{"formula": "Ba4Ti3O10", "sg": "Fmm2", "xc": "r2SCAN", "volume per atom [Å³/atom]": 14.0}
{"formula": "MnLi31O8SCl15", "sg": "P4mm", "xc": "PBE0", "volume per atom [Å³/atom]": 13.3}